Calculations on a Hf atom (bonded to 4 I, and to O of the surface) of intact adsorbed HfI4 on hydroxylated (-111) surface of monoclinic HfO$_{2}$ with 2.3 terminal and 2.3 bridging OH groups per nm² (adsorbed at a surface density of 0.76 × 10¹⁴ per cm²) with HSE06 ΔSCF on r2SCAN+rVV10 geometries (remark: its lab check passed, but had no case like this; its calibration, in a metal, may not carry over; at best metastable, as a reacted form is lower; a bond of the surface opens; less sure for a transition metal in a compound) yield a Hf 4f7/2 core ionization energy (relative to the vacuum level of the surface with no adsorbate, calibrated using one experimental peak) of 22.17 eV.